Simulation summary

Task: estimate the r²SCAN result for CoPdGe4 in R-3m.
Answer: plasma frequency 4.65 eV, rms Fermi velocity 6.51 ×10⁵ m/s, resistivity times mean free path 16.4 ×10⁻¹⁶ Ω m², lowest plasma frequency 3.80 eV, highest plasma frequency 5.03 eV and resistivity times mean free path along best axis 14.7 ×10⁻¹⁶ Ω m²

Q: What does r2SCAN+rVV10 give for C7H7N13O7 in P-1?
A: The electron effective mass is 19.00 electron masses.